| Formula | Space group | Case | Functional | Remark | Result |
|---|---|---|---|---|---|
| Sc5TiN6 | C2/m | (131) surface, ending in Sc5TiN6 over Sc5TiN6 | r2SCAN | - | surface energy 1.4 J/m2 |
| Ba₂YGaTe₅ | Cmc2₁, no. 36 | F-for-Te substitution, Wyckoff position 4a at (0, 0.35, 0.68), chemical potentials most favourable to the defect | r2SCAN+rVV10 with HSE06 band edges | - | formation energy with Fermi level in mid gap 1.14 eV |
| B2 PdBe (100) surface | - | terminated by a half layer of Be over Pd | r2SCAN | - | work function 4.4 eV |
| MgGa₂SiN₄ | I4̄2m, no. 121 | vanadium-for-Mg substitution | r2SCAN with HSE06 band edges | - | unpaired electrons (charge +3) 0.00; unpaired electrons (charge +2) 1; unpaired electrons (charge +1) 2; unpaired electrons (charge 0) 3 |
| B2 RhIn (100) surface | - | terminated by a half layer of In over Rh | r2SCAN | - | tensile surface stress averaged over directions 1.9 N/m |
| NaPrTe₂ | Fd3̄m, no. 227 | Mg-for-Pr substitution | HSE06 | further charges may be stable; 4f levels left out | transition level above valence band (+1/-1) 0.24 eV; transition level below conduction band (+1/-1) 1.39 eV |
| Y₃.₇₅Er₁.₂₅Si₃ | P6₃/mcm, no. 193 | chemically disordered alloy | r2SCAN | - | mixing energy 1.8 meV/atom; interaction parameter 0.016 eV per shared site; density 5.32 g/cm³; volume above Vegard's law 0.0 % |
| Ba₂InIrO₆ (100) surface | Fm3̄m, no. 225 | terminated by O over 2 Ba | r2SCAN | - | work function 2.4 eV |
| SrGaAl (101̄0) surface | P6̄m2, no. 187 | terminated by a half layer of Sr over Al | r2SCAN | - | work function 2.7 eV |
| Ba2La3Si3O12F | P63/m | (10-11) surface, ending in half a plane of O over half a plane of La, O, half a plane of O and Si, from the bulk band edges | r2SCAN | - | electron affinity 0.3 eV |
| ordered In₀.₇₅Al₀.₂₅P | P4̄3m, no. 215 | P vacancy, at the allowed chemical potentials that minimize its formation energy | r2SCAN with HSE06 band edges | further charges may be stable | formation energy with Fermi level at valence band top (charge -3) 8.10 eV |
| Na2CuF4 | P21/c | (11-1) surface, ending in NaF over F, F, NaF and 2 Cu | r2SCAN | - | outer atoms move out from slab middle (Na) -0.23 Å; outer atoms move out from slab middle (F) -0.04 Å |